Computed values

When Zn_Pt in L12 Fe3Pt (1/8 substitution) is calculated with PBEsol, the electronic DOS in a window of about ±0.4 eV centered on the Fermi energy is 1.212 states/eV per atom, the spin polarisation near the Fermi level is -26.08 %, the net μ_spin per cell is 63.39 Bohr magnetons and the largest atomic spin magnetic moment is 2.583 Bohr magnetons. We ran SOGGA on VCo3 (Pm-3m) and found that its electronic DOS in a window of about ±0.4 eV centered on the Fermi energy is 1.005 states/eV per atom. When CrB-type manganese monoboride is calculated with r2SCAN, the electronic DOS in a window of about ±0.4 eV centered on the Fermi energy is 0.351 states/eV per atom, the spin polarisation near the Fermi level is 8.05 % and the largest atomic spin magnetic moment is 2.233 Bohr magnetons. We ran optB88-vdW on O_i (q = 0) in MnCoNi6 (C2/m) (calculated in a cell of 32 atoms) and found that its electronic DOS in a window of about ±0.4 eV centered on the Fermi energy is 1.325 states/eV per atom, its spin polarisation near the Fermi level is -36.30 %, its net μ_spin per cell is 32.51 Bohr magnetons and its largest atomic spin magnetic moment is 3.003 Bohr magnetons.